Calculated properties

compound  space group  method  vertical distance between the top and bottom atoms of a layer [Å]  lattice strain on going from bulk to free-standing monolayer [%]  bulk layer spacing d [Å]  minimum interatomic separation between neighbouring layers [Å]
Y2FeB  R3m  r2SCAN+rVV10  3.48  1.6  7.05  3.95